{"compound": "Sn2Pd", "space_group": "Fm-3m", "method": "DFT-PBEsol", "logarithmic average phonon frequency ω_log [meV]": 9.6, "defect-free London length λL [nm]": 36, "ξ_clean [nm]": 3725, "λ × mean-squared phonon energy [meV²]": 58}
{"compound": "Ru2SrB2", "space_group": "I4/mmm", "method": "DFT-PBEsol", "logarithmic average phonon frequency ω_log [meV]": 21.1, "defect-free London length λL [nm]": 92, "ξ_clean [nm]": 2060, "λ × mean-squared phonon energy [meV²]": 349}
{"compound": "α-thorium disilicide", "method": "DFT-PBEsol", "logarithmic average phonon frequency ω_log [meV]": 18.6, "defect-free London length λL [nm]": 44, "ξ_clean [nm]": 167, "superconducting gap variation over the Fermi surface [%]": 34, "λ × mean-squared phonon energy [meV²]": 417}
{"compound": "thorium monotelluride (ThTe)", "space_group": "Pm-3m", "method": "DFT-PBEsol", "logarithmic average phonon frequency ω_log [meV]": 12.2, "λ × mean-squared phonon energy [meV²]": 18}
{"compound": "NaIr2Si2", "space_group": "I4/mmm", "method": "DFT-PBEsol", "logarithmic average phonon frequency ω_log [meV]": 16.6, "defect-free London length λL [nm]": 57, "ξ_clean [nm]": 898, "λ × mean-squared phonon energy [meV²]": 313}
{"compound": "RhZr2", "space_group": "I4/mcm", "method": "DFT-PBEsol", "logarithmic average phonon frequency ω_log [meV]": 10.1, "defect-free London length λL [nm]": 85, "ξ_clean [nm]": 7, "superconducting gap variation over the Fermi surface [%]": 30, "λ × mean-squared phonon energy [meV²]": 270}
{"compound": "AuSb3", "space_group": "R-3m", "method": "DFT-PBEsol", "logarithmic average phonon frequency ω_log [meV]": 9.1, "defect-free London length λL [nm]": 30, "ξ_clean [nm]": 226, "superconducting gap variation over the Fermi surface [%]": 35, "λ × mean-squared phonon energy [meV²]": 91}
{"compound": "PdNaH3", "space_group": "Pm-3m", "method": "DFT-PBEsol", "logarithmic average phonon frequency ω_log [meV]": 87.7, "λ × mean-squared phonon energy [meV²]": 4472}
{"compound": "half-Heusler PtMgSb", "method": "DFT-PBEsol", "logarithmic average phonon frequency ω_log [meV]": 11.7, "defect-free London length λL [nm]": 38, "ξ_clean [nm]": 4522, "λ × mean-squared phonon energy [meV²]": 96}
{"compound": "NbRaO3", "space_group": "Pm-3m", "method": "DFT-r2SCAN", "logarithmic average phonon frequency ω_log [meV]": 37.5, "r2SCAN-calculated λ × mean-squared phonon energy [meV²]": 449}
{"compound": "BeTiB", "space_group": "P-6m2", "method": "DFT-PBEsol", "logarithmic average phonon frequency ω_log [meV]": 41.8, "defect-free London length λL [nm]": 45, "ξ_clean [nm]": 4469, "λ × mean-squared phonon energy [meV²]": 870}
{"compound": "Au4BaNa", "space_group": "P6/mmm", "method": "DFT-PBEsol", "logarithmic average phonon frequency ω_log [meV]": 6.5, "λ × mean-squared phonon energy [meV²]": 20}
{"compound": "Cu2Ca3N3", "space_group": "I4/mmm", "method": "DFT-PBEsol", "logarithmic average phonon frequency ω_log [meV]": 30.9, "λ × mean-squared phonon energy [meV²]": 240}
{"compound": "RhThH6", "space_group": "F-43m", "method": "DFT-PBEsol", "logarithmic average phonon frequency ω_log [meV]": 41.6, "λ × mean-squared phonon energy [meV²]": 3105}
{"compound": "Bi2ReZr6", "space_group": "P-62m", "method": "DFT-PBEsol", "logarithmic average phonon frequency ω_log [meV]": 9.6, "defect-free London length λL [nm]": 130, "ξ_clean [nm]": 5, "superconducting gap variation over the Fermi surface [%]": 31, "λ × mean-squared phonon energy [meV²]": 270}
{"compound": "OsTc2", "space_group": "P63/mmc", "method": "DFT-PBEsol", "logarithmic average phonon frequency ω_log [meV]": 21.0, "defect-free London length λL [nm]": 33, "ξ_clean [nm]": 108, "superconducting gap variation over the Fermi surface [%]": 45, "λ × mean-squared phonon energy [meV²]": 318}
{"compound": "tetragonal GeP", "space_group": "I4mm", "method": "DFT-PBEsol", "logarithmic average phonon frequency ω_log [meV]": 21.3, "λ × mean-squared phonon energy [meV²]": 218}
{"compound": "Bi3Zr5Se", "space_group": "P63/mcm", "method": "DFT-r2SCAN", "logarithmic average phonon frequency ω_log [meV]": 10.6, "intrinsic London penetration depth calculated with r²SCAN [nm]": 88, "clean-limit coherence length (r2SCAN) [nm]": 229, "superconducting gap variation over the Fermi surface (r2SCAN) [%]": 36, "r2SCAN-calculated λ × mean-squared phonon energy [meV²]": 108}
{"compound": "NbTi2H2", "space_group": "I4/mmm", "method": "DFT-PBEsol", "logarithmic average phonon frequency ω_log [meV]": 19.8, "defect-free London length λL [nm]": 47, "ξ_clean [nm]": 25, "superconducting gap variation over the Fermi surface [%]": 26, "λ × mean-squared phonon energy [meV²]": 1328}
{"compound": "Ti2Mo", "space_group": "P-3m1", "method": "DFT-PBEsol", "logarithmic average phonon frequency ω_log [meV]": 17.8, "defect-free London length λL [nm]": 56, "ξ_clean [nm]": 25, "superconducting gap variation over the Fermi surface [%]": 40, "λ × mean-squared phonon energy [meV²]": 369}
{"compound": "AlAg5O2", "space_group": "P-3m1", "method": "DFT-PBEsol", "logarithmic average phonon frequency ω_log [meV]": 14.6, "λ × mean-squared phonon energy [meV²]": 69}
{"compound": "CaCuSi", "space_group": "P-6m2", "method": "DFT-PBEsol", "logarithmic average phonon frequency ω_log [meV]": 9.8, "defect-free London length λL [nm]": 47, "ξ_clean [nm]": 251, "superconducting gap variation over the Fermi surface [%]": 122, "λ × mean-squared phonon energy [meV²]": 191}
{"compound": "NbHfCN", "space_group": "P4/mmm", "method": "DFT-PBEsol", "logarithmic average phonon frequency ω_log [meV]": 27.3, "defect-free London length λL [nm]": 35, "ξ_clean [nm]": 65, "superconducting gap variation over the Fermi surface [%]": 35, "λ × mean-squared phonon energy [meV²]": 1249}
{"compound": "Nb2CP", "space_group": "P63/mmc", "method": "DFT-PBEsol", "logarithmic average phonon frequency ω_log [meV]": 30.8, "defect-free London length λL [nm]": 45, "ξ_clean [nm]": 1260, "λ × mean-squared phonon energy [meV²]": 626}